When the reaction O-H* + PO(OMe)3 → O-PO(OMe)2* + MeOH (first ligand exchange) on α-cristobalite SiO2(101) surface with a single-silanol density of 4.9 nm⁻² (A = 1.63 nm² per surface cell) is calculated with rev-vdW-DF2//r2SCAN+rVV10 (remark: r2SCAN+rVV10 missed its lab check on barriers), the activation barrier from the adsorbed state is 1.82 eV, the relative energy of the transition state (zero = separated reactants) is 0.75 eV and the energy barrier of the reverse surface reaction, from adsorbed products is 1.67 eV. When the reaction Si3H8(g) + H* → SiH3* + Si2H6(g) (exchange with a surface group; the molecule's Si atom gives one of its own H atoms to the leaving group, and takes the surface's) at a surface Si atom on Si(111) surface covered with adsorbed hydrogen (A = 1.15 nm² per surface cell) is calculated with ωB97M-V//r2SCAN+rVV10 with a CCSD(T) cluster correction (remark: not checked against measurements; a higher saddle may lie on the way), the activation barrier from the adsorbed state is 1.90 eV, the relative energy of the transition state (zero = separated reactants) is 1.51 eV, the energy barrier of the reverse surface reaction, from adsorbed products is 2.13 eV and the Ea,overall incl. desorption (largest energy increase from any state to a later one) is 1.90 eV.